DFT results

Q: What does r2SCAN+SOC give for PtCaAs2O8 in C2/m, monoclinic?
A: The volume per atom is 13.0 A^3/atom.

Task: estimate the PBEsol result for Ir3Zn in P4/mmm.
Answer: volume per atom 13.9 A^3/atom